DFT results

We ran r2SCAN + SOC on tetragonal rubidium potassium zinc fluoride RbK2Zn2F7 (I4/mmm) and found that its spin splitting of the valence band is 0.00 meV, its α (VB spin splitting) is 0.00 eV Å, its conduction-band spin splitting is 0.00 meV and its spin-splitting coefficient αCB is 0.00 eV Å.

We ran r2SCAN + SOC on monoclinic barium strontium rhenium nitride Ba2SrRe2N6 (C2/m) and found that its spin splitting of the valence band is 0.00 meV, its α (VB spin splitting) is 0.00 eV Å, its conduction-band spin splitting is 0.00 meV and its spin-splitting coefficient αCB is 0.00 eV Å.